DFT results

PbNp2O8 (space group C2/m) by r2SCAN shifted to the HSE06 gap + spin-orbit coupling -> refractive index at 589 nm (at 28° from a) 2.47, refractive index at 589 nm (at 41° from c) 2.75, refractive index at 589 nm (along b) 3.67
tetragonal CoPtTaO6 (space group P42nm, no. 102) by r2SCAN+U shifted to the HSE06 gap -> refractive index at 589 nm (across c) 2.57, refractive index at 589 nm (along c) 2.73
orthorhombic CaCu2O4 (space group Pmna, no. 53) by r2SCAN shifted to the HSE06 gap -> refractive index at 589 nm (along a) 2.93, refractive index at 589 nm (along b) 2.21, refractive index at 589 nm (along c) 2.70
La2(CN2)3 (space group R-3c) by r2SCAN shifted to the HSE06 gap -> refractive index at 589 nm (across c) 1.71, refractive index at 589 nm (along c) 2.26
monoclinic BaCmCl5 (space group C2/c, no. 15) by r2SCAN+rVV10 shifted to the HSE06 gap -> refractive index at 589 nm (at 42° from c) 1.86, refractive index at 589 nm (at 45° from a) 1.89, refractive index at 589 nm (along b) 1.90
monoclinic BaCaTiO4 (space group P21/m, no. 11) by r2SCAN shifted to the HSE06 gap -> refractive index at 589 nm (along b) 1.83, refractive index at 589 nm (at 16° from c) 1.90, refractive index at 589 nm (at 34° from a) 1.92
C11H12AgBrN2 (space group P-1) by r2SCAN+rVV10 shifted to the HSE06 gap -> refractive index at 589 nm (at 38° from b) 1.79, refractive index at 589 nm (at 35° from a) 1.90, refractive index at 589 nm (at 19° from c) 1.97
rhombohedral CaU2O7 (space group R-3m, no. 166) by r2SCAN shifted to the HSE06 gap -> refractive index at 589 nm (across c) 2.67, refractive index at 589 nm (along c) 2.54
monoclinic C14H10O6U (space group C2/m, no. 12) by r2SCAN+rVV10 shifted to the HSE06 gap -> refractive index at 589 nm (at 19° from a) 1.62, refractive index at 589 nm (at 27° from c) 1.97, refractive index at 589 nm (along b) 2.00
orthorhombic PbTm2Se4 (space group Pnma, no. 62) by r2SCAN+rVV10 shifted to the HSE06 gap -> refractive index at 589 nm (along a) 3.09, refractive index at 589 nm (along b) 3.10, refractive index at 589 nm (along c) 3.10
tetragonal MgGa2Se4 (magnesium gallium selenide) (space group P-42m, no. 111) by r2SCAN+rVV10 shifted to the HSE06 gap -> refractive index at 589 nm (across c) 2.64, refractive index at 589 nm (along c) 2.61
triclinic C16H11ClOSe (space group P-1, no. 2) by r2SCAN+rVV10 shifted to the HSE06 gap -> refractive index at 589 nm (at 36° from a) 1.82, refractive index at 589 nm (at 45° from c) 1.95, refractive index at 589 nm (at 34° from b) 2.16
orthorhombic Na2CaPbF8 (space group Pmmm, no. 47) by r2SCAN shifted to the HSE06 gap -> refractive index at 589 nm (along a) 1.55, refractive index at 589 nm (along b) 1.54, refractive index at 589 nm (along c) 1.59
triclinic AuSe4S2Cl2 (space group P-1, no. 2) by r2SCAN+rVV10 shifted to the HSE06 gap -> refractive index at 589 nm (at 18° from a) 2.21, refractive index at 589 nm (at 48° from c) 3.00, refractive index at 589 nm (at 34° from b) 3.45
C12H9FN2O (space group Cc) by r2SCAN+rVV10 shifted to the HSE06 gap -> refractive index at 589 nm (at 17° from c) 1.60, refractive index at 589 nm (along b) 1.90, refractive index at 589 nm (at 41° from a) 2.00
trigonal Tl3Zn2PdF9 (space group P-3m1, no. 164) by r2SCAN shifted to the HSE06 gap -> refractive index at 589 nm (across c) 1.87, refractive index at 589 nm (along c) 1.86
triclinic C24H24N2O2 (space group P-1, no. 2) by r2SCAN+rVV10 shifted to the HSE06 gap -> refractive index at 589 nm (at 47° from b) 1.61, refractive index at 589 nm (at 11° from a) 1.86, refractive index at 589 nm (at 34° from c) 1.98
triclinic C13H10Cl2N2PdS (space group P-1, no. 2) by r2SCAN+rVV10 shifted to the HSE06 gap -> refractive index at 589 nm (at 23° from a) 1.72, refractive index at 589 nm (at 24° from b) 2.29, refractive index at 589 nm (at 39° from c) 3.09
orthorhombic RaCoO2Br (space group Cmcm, no. 63) by r2SCAN+U shifted to the HSE06 gap -> refractive index at 589 nm (along a) 1.93, refractive index at 589 nm (along b) 1.73, refractive index at 589 nm (along c) 2.01
trigonal LaNiIrO6 (space group P312, no. 149) by r2SCAN+U shifted to the HSE06 gap -> refractive index at 589 nm (across c) 3.22, refractive index at 589 nm (along c) 2.72
rhombohedral Li2NiCoF6 (space group R3, no. 146) by r2SCAN+U shifted to the HSE06 gap -> refractive index at 589 nm (across c) 1.51, refractive index at 589 nm (along c) 1.50
SrBiO3 (space group P21/c) by r2SCAN shifted to the HSE06 gap -> refractive index at 589 nm (at 14° from c) 4.32, refractive index at 589 nm (along b) 4.79, refractive index at 589 nm (at 49° from a) 4.73
orthorhombic RaCu3O4 (space group Cmmm, no. 65) by r2SCAN shifted to the HSE06 gap -> refractive index at 589 nm (along a) 2.68, refractive index at 589 nm (along b) 2.57, refractive index at 589 nm (along c) 1.82
trigonal AgCuF6 (space group P312, no. 149) by r2SCAN shifted to the HSE06 gap -> refractive index at 589 nm (across c) 2.50, refractive index at 589 nm (along c) 2.72
rhombohedral KLuPo2 (space group R-3m, no. 166) by r2SCAN+rVV10 shifted to the HSE06 gap -> refractive index at 589 nm (across c) 3.44, refractive index at 589 nm (along c) 2.88
orthorhombic PdSc2NpO8 (space group Cmmm, no. 65) by r2SCAN shifted to the HSE06 gap -> refractive index at 589 nm (along a) 2.60, refractive index at 589 nm (along b) 2.32, refractive index at 589 nm (along c) 2.72
InTiF6 (space group P-1) by r2SCAN+U shifted to the HSE06 gap -> refractive index at 589 nm (at 49° from a) 1.50, refractive index at 589 nm (at 30° from b) 1.51, refractive index at 589 nm (at 11° from c) 1.52
rhombohedral Li8USe6 (space group R-3, no. 148) by r2SCAN shifted to the HSE06 gap -> refractive index at 589 nm (across c) 2.18, refractive index at 589 nm (along c) 2.21
monoclinic SrGe7N10 (space group Pc, no. 7) by r2SCAN shifted to the HSE06 gap -> refractive index at 589 nm (at 31° from c) 2.10, refractive index at 589 nm (along b) 2.12, refractive index at 589 nm (at 15° from a) 2.13
C15H15CuNO5 (space group P21) by r2SCAN+rVV10 shifted to the HSE06 gap -> refractive index at 589 nm (at 32° from c) 1.67, refractive index at 589 nm (along b) 1.87, refractive index at 589 nm (at 34° from a) 1.88
Hf2Ni2GaBi (space group I-42d) by r2SCAN shifted to the HSE06 gap -> refractive index at 589 nm (across c) 4.52, refractive index at 589 nm (along c) 4.93
orthorhombic CaSc2Te4 (space group Imma, no. 74) by r2SCAN shifted to the HSE06 gap + spin-orbit coupling -> refractive index at 589 nm (along a) 3.77, refractive index at 589 nm (along b) 3.57, refractive index at 589 nm (along c) 3.90